First-principles data

Calculations on SrPdCuGa2 (I-4m2) with DFT (r2SCAN) yield a Pd quadrupolar coupling constant CQ (absolute value) of 115 MHz, a highest Pd NQR frequency of 34.4 MHz, a Vzz(Cu) of 1.40 ×10²¹ V/m², an asymmetry parameter η of the Cu EFG tensor of 0.00, a Cu quadrupolar coupling constant CQ (absolute value) of 7.44 MHz and a highest Cu NQR frequency of 3.72 MHz.
Calculations on Ca3GaN3 (P63/m) with DFT (r2SCAN) yield a Ga quadrupolar coupling constant CQ (absolute value) of 83.1 MHz, a highest Ga NQR frequency of 41.6 MHz, a Vzz(N) of 3.84 ×10²¹ V/m², an asymmetry parameter η of the N EFG tensor of 0.58, a N quadrupolar coupling constant CQ (absolute value) of 1.90 MHz and a highest N NQR frequency of 1.70 MHz.
Calculations on YSc2ZnO (P4/mmm) with DFT (r2SCAN) yield an O quadrupolar coupling constant CQ (absolute value) of 0.586 MHz and a highest O NQR frequency of 0.176 MHz.
With r2SCAN+rVV10, we obtain for matlockite-type BaBrF (P4/nmm) a Br quadrupolar coupling constant CQ (absolute value) of 12.8 MHz, a highest Br NQR frequency of 6.41 MHz, a Vzz(F) of -0.36 ×10²¹ V/m² and an asymmetry parameter η of the F EFG tensor of 0.00.
With r2SCAN+rVV10, we obtain for C14H12BrNO2 (Pc) a Br quadrupolar coupling constant CQ (absolute value) of 548 MHz and a highest Br NQR frequency of 274 MHz.
With DFT (r2SCAN), we obtain for TiPd2Zn (Pmmn) a Pd quadrupolar coupling constant CQ (absolute value) of 39.7 MHz, a highest Pd NQR frequency of 11.5 MHz, a Vzz(Zn) of 1.74 ×10²¹ V/m², an asymmetry parameter η of the Zn EFG tensor of 0.14, a Zn quadrupolar coupling constant CQ (absolute value) of 5.13 MHz and a highest Zn NQR frequency of 1.53 MHz.
Calculations on Sr3Ga3Ge2TaO14 (P321) with DFT (r2SCAN) yield a Ga quadrupolar coupling constant CQ (absolute value) of 24.3 MHz, a highest Ga NQR frequency of 12.1 MHz, a Vzz(Ge) of -6.83 ×10²¹ V/m², an asymmetry parameter η of the Ge EFG tensor of 0.00, a Ge quadrupolar coupling constant CQ (absolute value) of 32.4 MHz and a highest Ge NQR frequency of 5.40 MHz.
With DFT (r2SCAN), we obtain for SrInGe (Pnma) an In quadrupolar coupling constant CQ (absolute value) of 98.7 MHz, a highest In NQR frequency of 15.7 MHz, a Vzz(Ge) of 8.37 ×10²¹ V/m², an asymmetry parameter η of the Ge EFG tensor of 0.25, a Ge quadrupolar coupling constant CQ (absolute value) of 39.7 MHz and a highest Ge NQR frequency of 6.58 MHz.
With DFT (r2SCAN), we obtain for YCoIn4Ga (P4/mmm) a Ga quadrupolar coupling constant CQ (absolute value) of 24.4 MHz and a highest Ga NQR frequency of 12.2 MHz.
With DFT (r2SCAN), we obtain for Hf3Ni2Cu3 (P-62m) a Ni quadrupolar coupling constant CQ (absolute value) of 23.6 MHz, a highest Ni NQR frequency of 11.8 MHz, a Vzz(Cu) of 5.12 ×10²¹ V/m², an asymmetry parameter η of the Cu EFG tensor of 0.23, a Cu quadrupolar coupling constant CQ (absolute value) of 27.2 MHz and a highest Cu NQR frequency of 13.7 MHz.
Calculations on Cu2GeTeS2 (Imm2) with DFT (r2SCAN) yield a S quadrupolar coupling constant CQ (absolute value) of 22.1 MHz and a highest S NQR frequency of 11.1 MHz.
Calculations on HfNb2AlC2 (P63/mmc) with DFT (r2SCAN) yield a Nb quadrupolar coupling constant CQ (absolute value) of 26.7 MHz, a highest Nb NQR frequency of 4.44 MHz, a Vzz(Al) of -4.16 ×10²¹ V/m², an asymmetry parameter η of the Al EFG tensor of 0.00, an Al quadrupolar coupling constant CQ (absolute value) of 14.7 MHz and a highest Al NQR frequency of 4.42 MHz.
With DFT (r2SCAN), we obtain for Nb2PtGa (P4/mmm) a Ga quadrupolar coupling constant CQ (absolute value) of 29.5 MHz and a highest Ga NQR frequency of 14.8 MHz.
Calculations on Cu2InGaO4 (P-3m1) with DFT (r2SCAN) yield an In quadrupolar coupling constant CQ (absolute value) of 56.8 MHz, a highest In NQR frequency of 9.47 MHz, a Vzz(Ga) of 4.84 ×10²¹ V/m², an asymmetry parameter η of the Ga EFG tensor of 0.00, a Ga quadrupolar coupling constant CQ (absolute value) of 20.0 MHz and a highest Ga NQR frequency of 10.0 MHz.
With DFT (r2SCAN), we obtain for InTaO4 (C2/m) a Ta quadrupolar coupling constant CQ (absolute value) of 326 MHz and a highest Ta NQR frequency of 66.5 MHz.
Calculations on Sc2RuPt (P4/mmm) with DFT (r2SCAN) yield a Ru quadrupolar coupling constant CQ (absolute value) of 28.4 MHz and a highest Ru NQR frequency of 8.52 MHz.
Calculations on Tb3CuAl3Ge2 (P-62m) with DFT (r2SCAN) yield an Al quadrupolar coupling constant CQ (absolute value) of 3.57 MHz, a highest Al NQR frequency of 0.977 MHz, a Vzz(Ge) of -10.2 ×10²¹ V/m², an asymmetry parameter η of the Ge EFG tensor of 0.00, a Ge quadrupolar coupling constant CQ (absolute value) of 48.2 MHz and a highest Ge NQR frequency of 8.03 MHz.
Calculations on Ca8CuN2 (C2/m) with DFT (r2SCAN) yield a N quadrupolar coupling constant CQ (absolute value) of 0.468 MHz and a highest N NQR frequency of 0.388 MHz.
Calculations on C8H11ClN4S (P-1) with r2SCAN+rVV10 yield a Cl quadrupolar coupling constant CQ (absolute value) of 65.1 MHz and a highest Cl NQR frequency of 32.7 MHz.
With r2SCAN+rVV10, we obtain for KNaSrBr4 (Imma) a Na quadrupolar coupling constant CQ (absolute value) of 1.55 MHz, a highest Na NQR frequency of 0.852 MHz, a Vzz(Sr) of 4.64 ×10²¹ V/m², an asymmetry parameter η of the Sr EFG tensor of 0.46, a Sr quadrupolar coupling constant CQ (absolute value) of 34.2 MHz and a highest Sr NQR frequency of 5.60 MHz.
With r2SCAN+rVV10, we obtain for Rb2NbI5Br (I4mm) a Nb quadrupolar coupling constant CQ (absolute value) of 53.5 MHz, a highest Nb NQR frequency of 8.92 MHz, a Vzz(Br) of 11.6 ×10²¹ V/m², an asymmetry parameter η of the Br EFG tensor of 0.00, a Br quadrupolar coupling constant CQ (absolute value) of 86.5 MHz and a highest Br NQR frequency of 43.3 MHz.
Calculations on MgNi2As (Cmcm) with DFT (r2SCAN) yield a Ni quadrupolar coupling constant CQ (absolute value) of 7.46 MHz, a highest Ni NQR frequency of 3.98 MHz, a Vzz(As) of -6.24 ×10²¹ V/m², an asymmetry parameter η of the As EFG tensor of 0.56, an As quadrupolar coupling constant CQ (absolute value) of 47.0 MHz and a highest As NQR frequency of 24.7 MHz.
With DFT (r2SCAN), we obtain for CaAgIn (P-62m) an In quadrupolar coupling constant CQ (absolute value) of 93.6 MHz and a highest In NQR frequency of 15.6 MHz.
Calculations on La8Co2Ni (Cm) with DFT (r2SCAN) yield a Ni quadrupolar coupling constant CQ (absolute value) of 33.8 MHz and a highest Ni NQR frequency of 18.2 MHz.
Calculations on MgGa2S4 (I-42m) with DFT (r2SCAN) yield a Ga quadrupolar coupling constant CQ (absolute value) of 1.77 MHz, a highest Ga NQR frequency of 0.887 MHz, a Vzz(S) of -11.6 ×10²¹ V/m², an asymmetry parameter η of the S EFG tensor of 0.65, a S quadrupolar coupling constant CQ (absolute value) of 19.5 MHz and a highest S NQR frequency of 10.4 MHz.
Calculations on Sc2MgBi (P4/mmm) with DFT (r2SCAN) yield a Mg quadrupolar coupling constant CQ (absolute value) of 8.01 MHz, a highest Mg NQR frequency of 2.40 MHz, a Vzz(Bi) of 28.0 ×10²¹ V/m², an asymmetry parameter η of the Bi EFG tensor of 0.00, a Bi quadrupolar coupling constant CQ (absolute value) of 286 MHz and a highest Bi NQR frequency of 47.7 MHz.
Calculations on Ca8Pd2Sb (C2/m) with DFT (r2SCAN) yield a Sb quadrupolar coupling constant CQ (absolute value) of 188 MHz and a highest Sb NQR frequency of 53.7 MHz.
With DFT (r2SCAN), we obtain for ScNi2Cu (I4/mmm) a Ni quadrupolar coupling constant CQ (absolute value) of 16.5 MHz, a highest Ni NQR frequency of 8.27 MHz, a Vzz(Cu) of -5.18 ×10²¹ V/m², an asymmetry parameter η of the Cu EFG tensor of 0.00, a Cu quadrupolar coupling constant CQ (absolute value) of 27.6 MHz and a highest Cu NQR frequency of 13.8 MHz.
Calculations on ScZrNi2 (Amm2) with DFT (r2SCAN) yield a Zr quadrupolar coupling constant CQ (absolute value) of 8.90 MHz and a highest Zr NQR frequency of 2.67 MHz.
Calculations on BaPdSn2 (R-3m) with DFT (r2SCAN) yield a Pd quadrupolar coupling constant CQ (absolute value) of 44.3 MHz, a highest Pd NQR frequency of 13.3 MHz, a Vzz(Sn) of -1.90 ×10²¹ V/m² and an asymmetry parameter η of the Sn EFG tensor of 0.00.
Calculations on Sc2TiCo2 (Immm) with DFT (r2SCAN) yield a Ti quadrupolar coupling constant CQ (absolute value) of 27.9 MHz, a highest Ti NQR frequency of 5.84 MHz, a Vzz(Co) of -2.04 ×10²¹ V/m², an asymmetry parameter η of the Co EFG tensor of 0.74, a Co quadrupolar coupling constant CQ (absolute value) of 20.8 MHz and a highest Co NQR frequency of 4.19 MHz.
With DFT (r2SCAN), we obtain for BaInGe2 (Pnma) an In quadrupolar coupling constant CQ (absolute value) of 201 MHz and a highest In NQR frequency of 33.4 MHz.